| Crystal | System | Functional | Remark | Initial-state O 1s binding-energy shift (relative to its element's mean in the defect-free film) [eV] | Initial-state O 1s binding-energy shift (relative to the same atom without the defect) [eV] |
|---|---|---|---|---|---|
| low-density amorphous InGaZnO4 (4.75 g/cm³) | O atom (neighbours Ga at 1.84 Å (which has 4 O), Zn at 1.89 Å (3 O), In at 2.09 Å (4 O); 2.82 Å from the defect) at an O vacancy (charge +2; the missing O was bonded to 1 In, 1 Ga and 1 Zn; nearest metals In at 2.3 Å, Zn at 2.4 Å, Ga at 2.7 Å, Zn at 2.9 Å and Zn at 3.5 Å) | r2SCAN meta-GGA | not checked against measurements; a learned potential made the glass; includes a lasting rearrangement of the glass; without the cell's charged background, about 0.2 eV higher per unit of positive charge; with the core hole its sign may differ | 0.91 | 0.65 |